Simulation summary

Crystal & Space group & Method & Result \\
\hline
rhombohedral Ba$_2$SrTeO$_6$ & R-3 & r2SCAN & formation energy from the elements -2.6 eV/atom \\
monoclinic CaLaCrMoO$_6$ & Pc & r²SCAN+U & maximum local moment m$_{max}$ 2.34 μB; magnetic polarization J 0.10 T; magnetic energy difference ΔE = E$_{other}$ − E$_{FM}$ (lowest-energy other order) -63 meV per magnetic atom \\